Calculated properties

Calculations on tetragonal Hg₃S₂Se (I-4m2) with PET-OMat-S (machine-learned potential) yield a ΔE relative to the P-4m2 ordered structure (22% unlike pairs) of 0.452 meV/atom.

Calculations on Ga2Al4P3Sb3 (P-4m2) (P-4m2 order with 44% unlike pairs) with AM05 yield a ΔE relative to the P-4m2 ordered structure (22% unlike pairs) of 0.915 meV/atom.

With WC, we obtain for orthorhombic GaAlSb₂ (Pmm2) (remark: doubtful: it includes the strain energy of another functional's geometry) a ΔE relative to the P-4m2 ordered structure (22% unlike pairs) of 1.215 meV/atom.